- cubic VNiSn in F-43m, cubic: DFT-r2SCAN average volume per atom 16.9 Å³/atom
- hexagonal triberyllium dinitride: diffusion Monte Carlo on cohesion (with LDA's fixed nodes, against r²SCAN+rVV10) ΔE_coh (DMC − DFT) -0.31 eV per atom
- cubic Cs2TeF6 in Fm-3m, cubic: DFT-r2SCAN net magnetic moment μ 0.00 μB/atom
- rhombohedral CaSnN2 in R-3m, rhombohedral: DFT-r2SCAN net magnetic moment μ 0.00 μB/atom
- orthorhombic YbNiIn2 in Cmcm, orthorhombic: DFT-r2SCAN net magnetic moment μ 0.00 μB/atom
- tetragonal K4OCl2 in I4/mmm, tetragonal: DFT-r2SCAN ΔE_f -1.75 eV per atom
- orthorhombic CuPt3O6 in Cmmm, orthorhombic: DFT-PBE ρ_calc 10.32 g/cm^3, energy relative to competing phases 26 meV/atom, cohesive energy (E_coh) 4.35 eV per atom, total density of states (TDOS) at E_F 0.41 per eV per atom
- monoclinic Fe3Sn2F13 in C2, monoclinic: DFT-PBE largest local moment 3.81 μ_B, volume magnetization μ_0M 0.00 T, abs((N_↑ − N_↓)/(N_↑ + N_↓)) at E_F 0.0 %, energy of the lowest non-ferromagnetic order relative to the ferromagnetic state -230 meV per magnetic atom
- orthorhombic U5Si2PO in Cmcm, orthorhombic: DFT-r2SCAN ρ_calc 12.06 g/cm^3, cohesive energy (E_coh) 5.78 eV per atom, total density of states (TDOS) at E_F 0.75 per eV per atom
- cubic Rb2BeMnF6 in Fm-3m, cubic: DFT-r2SCAN ΔE_f -3.03 eV per atom
- tetragonal K3MnH5 in I4/mcm, tetragonal: DFT-r2SCAN calculated min. direct gap 3.02 eV
- Zn4InP in F-43m: DFT-HSE06 net magnetic moment μ 0.00 μB/atom